First-principles data

HISS run on oxygen-vacancy–nitrogen complex near the interface of an amorphous HfO2 film on amorphous InGa3Zn2O8, 0.1 Å into the a-HfO2 from interface 2 (remark: one site in one model; a metastable level in HSE06; the glass itself may hold the carrier; includes a wider rearrangement of the stack; the same calculation in HSE06 missed its lab check) finished: (+1/0) charge transition level above the VBM of amorphous InGa3Zn2O8 = 3.70 eV
r2SCAN run on O-deficient site (V_O) with 2 H added, close to the a-Al2O3/a-InGa3Zn2O8 interface, 4.9 Å into the a-InGa3Zn2O8 from interface 1 (remark: one site in one model; one charge is only metastable; the glass itself may hold the carrier; the passivant doesn't stay bonded at the defect; includes a wider rearrangement of the stack; an unsure charge correction; the same calculation in HSE06 missed its lab check) finished: (+3/+2) charge transition level above the VBM of amorphous InGa3Zn2O8 = 1.93 eV